Computed values

When Ga3BN2P2 (P3m1, #156) is calculated with WC, the calculated band gap is 0.0 eV.

When Bi2AgPt(10-10) surface (P-3m1, #164) (3.8 Å slab) is calculated with HSE06, the calculated band gap is 0.0 eV.

We ran r2SCAN+SOC on the (100) surface of HfTa2Al2 (P4/mbm) (10.7 Å film) and found that its calculated band gap is 0.0 eV.

When TlSr(110) surface (Pm-3m, #221) (17.0 Å slab) is calculated with r2SCAN, the calculated band gap is 0.0 eV.

When Ag2RhSr4(110) surface (C2/m, #12) (8.8 Å slab) is calculated with HSE12, the calculated band gap is 0.0 eV.

We ran r2SCAN on InKTe2(100) surface (I4/mcm, #140) (12.8 Å slab) and found that its calculated band gap is 1.7 eV.

We ran r2SCAN on TlLi2AsI6(11-20) surface (R-3, #148) (10.8 Å slab) and found that its calculated band gap is 2.0 eV.

We ran HSE06 on Ni2PdFeMn2 (P4mm, #99) and found that its calculated band gap is 0.0 eV.